DFT results

Compound  Symmetry  Case  Theory  Result
Ba$_2$HgTe$_2$  No. 129  -  DFT (r2SCAN)  mass per unit volume 5.98 g/cm^3; formation energy with respect to competing phases 65 meV atom⁻¹; cohesive energy per atom 3.44 eV/atom
BiS$_2$  No. 12  -  vdW-DF-cx  mass per unit volume 6.50 g/cm^3; formation energy with respect to competing phases 3 meV atom⁻¹
CsCuAl2Te4  Ima2  (312) surface  r2SCAN+rVV10  γ$_{surf}$ 0.30 J m⁻²
Ag$_2$Au$_3$O$_{10}$Sc$_5$  No. 12  -  DFT (r2SCAN)  K$_0$ 144 GPa